DFT results

LDA on r²SCAN+rVV10 geometries run on MFM capacitor of tetragonal (P4mm) PbZr0.5Ti0.5O3 (001) with its Co-terminated CoAl(001) top and bottom electrodes shorted, 16 cation planes thick, ending in (Zr,Ti)O2 below and PbO above, ordered alloy, CsCl-type CoAl strained to fit the film, abrupt single-domain model (remark: not checked against measurements; sensitive to spin; a band edge may be pinned at the Fermi level; a band edge is near the Fermi level in r2SCAN+rVV10, so carriers may spill into the film; such voltages were far off in lab checks, mostly with the wrong sign) finished: built-in voltage (top electron barrier minus bottom, at zero displacement field) = 0.23 V
PBEsol on r²SCAN geometries run on AuAl2 [Fm-3m, no. 225], Ti impurity, chemical potentials bounded by the elemental phases or spontaneous vacancy formation, competing compounds not considered (remark: the same calculation in r2SCAN missed its lab check) finished: equilibrium activation energy of diffusion by Al vacancies, from its most stable site (Au-rich) = 2.25 eV, equilibrium activation energy of diffusion by Al vacancies, from its most stable site (Al-rich) = 2.93 eV
DD-PBE0 on HSE06 geometries run on monoclinic HfO2 [P2_1/c, no. 14], H interstitial adjacent to Hf-site Sr, charge 0, spin 1/2, about C1 symmetry, nucleus: Sr with 7 O at 2.30 to 2.49 Å and 1 H at 2.75 Å, part of the defect, 2.36 Å from the atom with the most spin (remark: this charge is never the stable one; the sign means little, as η is near 1) finished: quadrupole coupling eQVzz/h of ⁸⁷Sr = -78.6 MHz
r²SCAN run on inverse spinel Zn2SnO4 [P4_122, no. 91], Ti interstitial (remark: the guest may have taken a host atom's site) finished: Bader charge of the Ti atom (defect charge +4) = 2.35 e
HSE06 run on beta-Ga2O3, O-site S adjacent to Ga-site Be, charge 0, spin 1/2, on the Ga site with 4 O at a mean 1.84 Å and the O site with 3 Ga at a mean 1.91 Å, about Cs symmetry, nucleus: S with 1 Be at 2.17 Å and 2 Ga at 2.32 Å, part of the defect and with the most spin (remark: this charge is never the stable one) finished: quadrupole coupling eQVzz/h of ³³S = -37.9 MHz, field-gradient asymmetry η = 0.01, net spin on the atom (in its Voronoi cell) = 0.737 electrons, net s spin on the atom (in its PAW sphere) = 0.015 electrons, net p spin on the atom (in its PAW sphere) = 0.472 electrons, net d spin on the atom (in its PAW sphere) = 0.001 electrons
r²SCAN+rVV10 run on O vacancy near the interface of amorphous HfO2 on single-layer MoS2, 1.6 Å into the amorphous HfO2 from interface 2, total charge 0, reaction: the O vacancy + H2 → 2 H on its cations (remark: one path at one site in one model; the reactants have a lower arrangement; a lower spin state wasn't relaxed; only H's modes are counted; not checked against measurements) finished: zero-point correction to the forward barrier (with hydrogen) = -0.144 eV, zero-point correction to the forward barrier (with deuterium) = -0.102 eV, zero-point correction to the reverse barrier (with hydrogen) = -0.073 eV, zero-point correction to the reverse barrier (with deuterium) = -0.052 eV, zero-point correction to the reaction energy (with hydrogen) = -0.071 eV, zero-point correction to the reaction energy (with deuterium) = -0.050 eV
HSE06 run on ordered In0.25Al0.75As [P-43m, no. 215], Al-site Ru, ordered phase of the alloy (remark: a charge may not be stable) finished: lowest stable charge = -2 e
DD-RSH-CAM run on hawleyite (CdS), Pt interstitial (remark: a lower state may be missing; this method missed its lab check on levels) finished: emission width at 300 K (electron capture at charge +1) = 0.38 eV
PBEsol run on polar o-Hf0.5Zr0.5O2 co-doped on the cation sublattice with Mg (3.12%) and W (3.12%), at zero stress, one Hf15Zr15MgWO64 SQS realization, spatially uniform switching, roles of polar and spacer layers exchanged (remark: not checked against measurements) finished: energy of the reversed state relative to the start, with the dopants left in place = -0.6 meV per formula unit, spontaneous polarization (half the charge switched along c) = 53.4 μC/cm²
PBEsol + Landauer transport run on W at the Σ3 (112)[1-10] symmetric tilt grain boundary in fcc Rh, substituting for Rh, 5.65 solute atoms per nm² (remark: the same calculation in r2SCAN missed its lab check on pure metals' clean boundaries; the solute hardly binds there; the solute's site lies off the boundary plane; may not be converged) finished: specific resistance added to the clean boundary's = 0.201 fΩ m², specific resistance = 0.587 fΩ m², mean electron reflection probability = 57.4 %, Landauer conductance per area = 0.9784 ×10¹⁵ S/m²
r²SCAN+rVV10 run on free-standing GeO2(110) thin film (rutile, P42/mnm, 4 cation layers), 1 × (one O → 2 Cl) per face, 2×1 cell, 36 Å² (remark: not checked against measurements) finished: surface stress along the cell's 5.75 Å edge (positive if tensile) = 0.71 N/m, surface stress perpendicular to the cell's 5.75 Å edge (positive if tensile) = -1.21 N/m, magnitude of the shear surface stress along the cell's 5.75 Å edge = 0.00 N/m
DD-PBE0 on HSE06 geometries run on diamond cubic Si [Fd-3m], Zn on Si's site next to interstitial Cr, charge 0, spin 2, about Cs symmetry, nucleus: Si with 3 Si at 2.34 to 2.36 Å, 1 Zn at 2.53 Å and 1 Cr at 2.61 Å, 2.61 Å from the atom with the most spin, mean of 2 alike finished: net spin on the atom (in its Voronoi cell) = -0.016 electrons